Compound, Symmetry, Case, Method, Remark, Result
nitrided SiO2 on Si(110), -, Si atom (bonded to 3 O at 1.60 to 1.61 Å and 1 N at 1.73 Å; bonded to the added O; 0.8 Å into the amorphous SiO2 from the interface) at an N dangling bond (backed by two Si) with O in place of the N (charge 0; 0.1 Å into the amorphous SiO2 from the interface) in a stack, HSE06, one small model of the interface, ground-state intrinsic atomic orbital (IAO) charge on the silicon atom 1.73 e
bilayer of GaSe-type In2SeTe (Se-In-In-Te from the bottom) sliding from AbbA BaaB to AbbA CbbC stacking, -, "site letters run upward through the stack, cations lowercase and anions uppercase", rev-vdW-DF2, not checked against measurements, "lattice constant a (taken from the isolated layer and kept fixed) 4.183 Å; electrostatic potential step change (top − bottom, in vacuum) -18.4 mV; magnitude of ΔP_2D/2 on switching (out-of-plane dipole per unit area) 0.082 pC/m"
Au at the coincidence interface of Mo(110) with Ru(0001), -, "one solute atom per 1.05 nm², matched at 15:16 surface cells, rotated by 24.7°, Ru strained by 3% and 0.9%", RPBE, "the same calculation in r2SCAN missed its lab check; an idealized interface, with no sites tried inside the Ru", "effect of solute on work of separation, per solute atom, Rice-Wang (positive = cohesion-enhancing, negative = embrittling), Mo-side fracture surface carrying the solute -1.27 eV"
alpha-AlF3, -, oxygen substitutional on fluorine (O_{F}), DD-RSH-CAM, -, "r_min(O–F), charge state q = +2 1.28 Å; O dopant offset from the lattice site at q = +2 0.58 Å"
H_i defect in amorphous In-Ga-Sn-Zn oxide (In:Ga:Sn:Zn = 2:1:1:2), -, "charge -1, hydroxyl O bonded to Sn at 2.13 Å and In at 2.25 and 2.56 Å, next O at 1.67 Å from H", r2SCAN, a learned potential made the glass; this method's wavenumbers just missed their lab check, harmonic O–H stretch wavenumber 2939 cm^-1; O–H distance 1.004 Å; QTAIM charge of H 0.61 e
oxygen-vacancy–hydrogen complex near the interface of m-HfO2(001) grown on a-SiO2, -, 1.5 Å from interface 1 in m-HfO2, HSE06, one site in one model; shallow levels aren't counted; the passivant doesn't stay bonded at the defect; the defect moves or rebonds away from this site; includes a wider rearrangement of the stack; its depth differs with its charge, stable charge state with the Fermi level at the VBM of monoclinic HfO2 3 e; lowest-formation-energy charge state for EF at the conduction band edge of m-HfO2 -1 e
Si (Fd-3m) doped with 0.781 at.% substitutional Mn (3.9×10²⁰ cm⁻³), -, "periodically repeated neutral dopants, lattice constants fixed at the undoped r2SCAN values, no SOC", LAK on r²SCAN geometries, not checked against measurements, calculated bandgap of the undoped material 1.136 eV
TaSi2, P6_222, "substrate-free layer, 0.87 nm thick, parallel to the (0001) plane, number of atomic layers N = 4", r2SCAN, this method missed its lab check on elements' work functions, work function 4.17 eV
reaction Zr(CH3O)(MeCp)2(CH3)(g) + 2 SiH2Cl2(g) → ZrSi2(s) + MeCpH(g) + cyclo[C(CH2)CHCHCHCH](g) + 1/2 C2H4(g) + HCHO(g) + H2(g) + 4 HCl(g), -, MeCpH: 1-methylcyclopentadiene, RPBE//rev-vdW-DF2, "this method missed its lab check, putting depositions too far uphill", "ZPE-uncorrected reaction energy (electronic energies only) 6.54 eV; reaction free energy ΔG(T = 200 °C, pi = 1 bar for each gas) 2.54 eV; reaction free energy ΔG(T = 300 °C, pi = 1 bar for each gas) 1.81 eV; reaction free energy ΔG(T = 400 °C, pi = 1 bar for each gas) 1.07 eV"
a shorted capacitor of tetragonal (P4mm) BaTiO3 (001) between Pt(001) electrodes, -, "17 cation planes thick, ending in TiO2, fcc Pt strained to fit the film, abrupt single-domain model, with Hf in place of all the outermost cations at its top interface, polarized toward the top interface, reached by spontaneous reversal from the opposite polarity, at the interface that the polarization points toward", r²SCAN+rVV10, not checked against measurements, Hf(film)–Pt(electrode) contacts per unit interface area 25.4 per nm²; d_min(Hf_film–Pt_electrode) 2.93 Å; average length of interfacial contacts between Hf atoms of the film and Pt atoms of the electrode 2.93 Å
AlN, -, "aluminum on the nitrogen site (Al_{N}), M_tot = 1 μ_B at q = -1, M_tot = 0 μ_B at q = -2", HISS, -, ΔQ (-1/-2) 1.47 amu^½ Å; largest atomic displacement between the -1 and -2 charge states 0.14 Å
β-Ga2O3, C2/m, "Mg on Ga's site next to S on O's site, charge 0, spin 1/2, on the O site with 3 Ga at a mean 1.91 Å and the Ga site with 6 O at a mean 2.00 Å, about C1 symmetry, nucleus: Ga with 5 O at 1.93 to 2.08 Å and 1 S at 2.33 Å, 2.33 Å from the atom with the most spin", HSE06, this charge is never the stable one, CQ(⁶⁹Ga) -5.61 MHz; ηQ 0.69; Voronoi spin population of the atom -0.002 electrons; integrated s spin density inside the atomic PAW sphere -0.002 electrons; PAW-sphere p spin population of the atom -0.004 electrons
reaction Co(acac)2* → Co(acac)* + acac* on Co/Si-terminated CoSi(100) precovered with 10.2 H per nm², -, "1.56 nm² cell, acac: acetylacetonate", rev-vdW-DF2, this method missed its lab check on clean surfaces' barriers; DFT didn't follow the whole path, "intrinsic activation energy of the surface step, from the adsorbed reactant 1.57 eV; transition-state energy referenced to the vapor-phase reactant -0.09 eV"
Ge, Fd-3m, "ordered P-for-Ge substitution (1 per 16 Ge sites), charge-neutral Ge15P cell with F-43m symmetry", PBEsol, -, lattice constant a_avg expressed for the parent unit cell 5.673 Å
amorphous GeSe, -, "reaction Ge-Ge + NH3 → Ge-NH2 + H-Ge of one molecule with one Ge-Ge bond, at one 2.5 Å bond picked for a low transition state and for a low product, with the attacked Ge bonded to 3 Se and 1 Ge, and the leaving Ge to 4 Ge at angles of 82°, 107° and 112° to the bond", transition-state theory on r²SCAN+rVV10, not checked against measurements; a learned potential made the glass; no tunnelling or back reaction, pre-exponential factor including the ZPE term at 25 °C (log10 of the value in s⁻¹) 15.7; decadic logarithm of the rate coefficient in s⁻¹ for a molecule in the site neighbouring the bond at 400 °C 5.8; reaction rate per bond at 400 °C in equilibrium with a gas reservoir at 1 bar (log10 of the value in s⁻¹) -2.1; pre-exponential factor including the ZPE term at 400 °C (log10 of the value in s⁻¹) 14.1; decadic logarithm of the rate coefficient in s⁻¹ for a molecule in the site neighbouring the bond at 900 °C 8.9; reaction rate per bond at 900 °C in equilibrium with a gas reservoir at 1 bar (log10 of the value in s⁻¹) 1.1
amorphous indium gallium zinc oxide with an atomic ratio of In:Ga:Zn = 5:1:6, -, "O atom (bonded to 2 In and 1 Zn; to 3 In and 1 Zn without the defect; 2.89 Å from the defect) at an O vacancy holding one H (charge -1; as H on metal; the missing O was bonded to 1 In and 2 Zn; nearest metals Zn at 1.9 Å, Zn at 2.0 Å, In at 2.4 Å, In at 2.7 Å and Zn at 2.8 Å)", HSE06 on r²SCAN geometries, "such values missed their lab check; a learned potential made the glass; metals trap two of the electrons, and in HSE06 such forms are almost never as stable as charge +1", oxygen-17 quadrupolar coupling C_Q 2.24 MHz